DFT results

compound & system & method & intrinsic atomic orbital partial charge on platinum [e] & mean intrinsic atomic orbital (IAO) charge per NO$_3$ ligand [e] & mean IAO partial charge on the H₂O ligands [e] & most positive H atomic charge (IAO) [e] \\
\hline
[Pt(NO$_3$)$_2$(H$_2$O)$_2$] (solvent: water) & square planar, singlet, ligand bound by 2 O; ligand, in any protonation state: nitrate & ωB97M-V/SMD//B3LYP-D4 with no outer waters & 0.94 & -0.66 & 0.19 & 0.452 \\